compound  system  theory  remark  activation barrier (from the adsorbed state) [eV]  transition-state energy (relative to the separated reactants) [eV]  reverse barrier (from the adsorbed products) [eV]  overall barrier (largest rise from any state to a later one, desorption included) [eV]
low-cristobalite SiO₂(101) with 4.9 single silanol groups per square nanometre  reaction O-WCl4* + H2 → O-WHCl3* + HCl (co-reactant's ligand exchange; following O-H* + WCl5 → O-WCl4* + HCl; the grafted W is bonded to one O and one OH of the surface), cell cross-section 1.63 nm² parallel to the surface  HSE06-D3(BJ)//r2SCAN+rVV10 with a ωB97M-V cluster correction  r2SCAN+rVV10 missed its lab check on barriers  1.15  1.04  0.46  1.15